1. hexagonal WMoS4 in P-6m2, No. 187, uniaxial strain ∥ [11-20]: -3%: r²SCAN+D3(BJ) (remark: without LO-TO splitting) ω_max(Γ) 479 cm⁻¹
2. orthorhombic BaCuAs2 in Cmcm, No. 63, same cell size and shape as BaPdAs2: SevenNet-l3i5 (machine-learned potential) (remark: without LO-TO splitting) ω_max(Γ) 162 cm⁻¹
3. cubic Mn3GaN in Pm-3m, No. 221: MACE-MPA-0 (machine-learned potential) (remark: without LO-TO splitting) ω_max(Γ) 570 cm⁻¹
4. trigonal Sn3Pt2S8Se2 in P3m1, No. 156: HSE06+D3(BJ) (remark: without LO-TO splitting) ω_max(Γ) 378 cm⁻¹
5. monoclinic Ag2HgGeS2Te2 in C2, No. 5, uniaxial strain ∥ [010]: -4.5%: GGA-PBEsol (remark: without LO-TO splitting) ω_max(Γ) 349 cm⁻¹
6. monoclinic MnRuP4 in P2/m, No. 10: SevenNet-l3i5 (machine-learned potential) (remark: without LO-TO splitting) ω_max(Γ) 415 cm⁻¹
7. orthorhombic Zr3VC4 in Cmmm, No. 65: GGA-PBEsol (remark: without LO-TO splitting) ω_max(Γ) 729 cm⁻¹
8. triclinic RhO2F6 in P-1, No. 2, external pressure of 4 GPa: rVV10 (remark: without LO-TO splitting) ω_max(Γ) 1592 cm⁻¹
9. tetragonal Re2CoAl3 in P4/mmm, No. 123: MACE-MPA-0 (machine-learned potential) (remark: without LO-TO splitting) ω_max(Γ) 347 cm⁻¹
10. rhombohedral HfTeH2 in R3m, No. 160: GGA-PBEsol (remark: without LO-TO splitting) ω_max(Γ) 1286 cm⁻¹
11. tetragonal Al6MoWCo4 in I4/mmm, No. 139, same cell size and shape as Ti6MoWCo4: GGA-PBEsol (remark: without LO-TO splitting) ω_max(Γ) 397 cm⁻¹
12. triclinic MgIn2SeS3 in P1, No. 1, uniaxial strain ∥ [100]: +3.6%: r²SCAN+D4 (remark: without LO-TO splitting) ω_max(Γ) 346 cm⁻¹
13. cubic Sc3InO in Pm-3m, No. 221: PET-OMat-S (machine-learned potential) (remark: without LO-TO splitting) ω_max(Γ) 435 cm⁻¹
14. orthorhombic Ti2Mg in Cmcm, No. 63, same cell size and shape as Ti2In: r²SCAN (remark: without LO-TO splitting) ω_max(Γ) 317 cm⁻¹
15. trigonal BaMg5P4 in P-3m1, No. 164: r²SCAN (remark: without LO-TO splitting) ω_max(Γ) 358 cm⁻¹
16. orthorhombic In2GaAlP4 in Pmm2, No. 25: r²SCAN (remark: without LO-TO splitting) ω_max(Γ) 430 cm⁻¹
17. trigonal SrCaCd2Sn2 in P3m1, No. 156, same cell size and shape as SrCaZn2Sn2: PET-OMAD-S (machine-learned potential) (remark: without LO-TO splitting) ω_max(Γ) 201 cm⁻¹
18. LiZn2ScSe4 in I-42m, at 1 GPa: r²SCAN (remark: without LO-TO splitting) ω_max(Γ) 366 cm⁻¹
19. orthorhombic Be4ZrTi in Immm, No. 71: HSE (remark: without LO-TO splitting) ω_max(Γ) 626 cm⁻¹
20. trigonal La3O2S in P-3m1, No. 164: MACE-MPA-0 (machine-learned potential) (remark: without LO-TO splitting) ω_max(Γ) 284 cm⁻¹
21. monoclinic Ca2AuGa3 in Cm, No. 8: HSE (remark: without LO-TO splitting) ω_max(Γ) 211 cm⁻¹
22. LaAuS2 in C2/m: LDA (remark: without LO-TO splitting) ω_max(Γ) 383 cm⁻¹
23. Ag2PdS2 in Cmc21: GGA-PBEsol (remark: without LO-TO splitting) ω_max(Γ) 311 cm⁻¹
24. trigonal MgBeZn2Te4 in P3m1, No. 156: SevenNet-0 (machine-learned potential) (remark: without LO-TO splitting) ω_max(Γ) 415 cm⁻¹